First-principles data

r2SCAN gives a Ga atom (bonded to 5 O; 2.60 Å from the defect) at interstitial H (charge +1; as a hydroxyl; nearest metals Ga at 2.3 Å, Ga at 2.4 Å, Ga at 2.6 Å, Zn at 2.6 Å and Zn at 3.0 Å) in amorphous Ga-Zn oxide (Ga:Zn = 2:1) (remark: such values missed their lab check; a learned potential made the glass) a quadrupole coupling C_Q of ⁷¹Ga of -23.9 MHz and a field-gradient asymmetry η of 0.37.